Calculated properties

Formula & Space group & Case & Functional & Remark & Result \\
\hline
WMo$_2$CrN$_4$ & P3m1 & neutral Cr vacancy (V$_\text{Cr}$), supercell size: 32 atoms & DFT-PBEsol & doubtful & DOS within ~0.4 eV of E$_F$ 0.455 states/eV per atom \\
cubic rhenium trioxide & - & neutral Re vacancy (V$_\text{Re}$), supercell size: 32 atoms & rev-vdW-DF2 & - & DOS within ~0.4 eV of E$_F$ 0.411 states/eV per atom \\
YMn6SnSi3Ge2 & P-6m2 & - & DFT-PBEsol & - & DOS within ~0.4 eV of E$_F$ 0.591 states/eV per atom; spin polarisation near the Fermi level 12.72 %; largest local magnetic moment (spin contribution) 1.943 μB \\
InAlNSb & P3m1 & neutral Al vacancy (V$_\text{Al}$), supercell size: 36 atoms & r2SCAN+rVV10 & - & DOS within ~0.4 eV of E$_F$ 0.194 states/eV per atom \\
S$_2$ScSe$_2$V & P3m1 & neutral vacancy on the S sublattice (v$_{S}$) (next to 3 Sc), 24-atom supercell & PBE+D3(BJ) & - & DOS within ~0.4 eV of E$_F$ 0.443 states/eV per atom; spin polarisation near the Fermi level -11.87 %; cell spin magnetic moment 3.356 μB; largest local magnetic moment (spin contribution) 0.764 μB \\
MnFe$_2$Co$_2$Ni$_7$ & Pmmm & Cu-on-Ni substitution (Cu$_\text{Ni}$) (site 2 of 5), x_Cu = 14.3% & DFT-PBEsol & - & DOS within ~0.4 eV of E$_F$ 0.828 states/eV per atom; spin polarisation near the Fermi level -46.43 %; cell spin magnetic moment 15.7 μB; largest local magnetic moment (spin contribution) 3.175 μB \\
V$_4$AlC$_3$ MAX phase & - & - & DFT-PBE & - & DOS within ~0.4 eV of E$_F$ 0.415 states/eV per atom \\
AlB$_4$N$_4$P & R3m & Si-on-B substitution (Si$_\text{B}$) (site 4 of 4), 1-in-16 replacement & DFT (LDA) & - & DOS within ~0.4 eV of E$_F$ 0.081 states/eV per atom \\
TiWCP & P-6m2 & O-on-P substitution (O$_\text{P}$) (next to 6 Ti), 1-in-8 replacement & DFT-PBE & - & DOS within ~0.4 eV of E$_F$ 0.407 states/eV per atom \\
Si$_2$CGe & R3m & neutral C on the Si site (C$_\text{Si}$) (3-fold site), supercell size: 28 atoms & DFT-r2SCAN & - & DOS within ~0.4 eV of E$_F$ 0.171 states/eV per atom \\
Pt3SSe5 & Cm & As substituting for Se (site 5 of 5), 1 in 15 & DFT (LDA) & - & DOS within ~0.4 eV of E$_F$ 0.246 states/eV per atom \\
Si$_3$C & R-3m & - & DFT-r2SCAN & - & DOS within ~0.4 eV of E$_F$ 0.135 states/eV per atom \\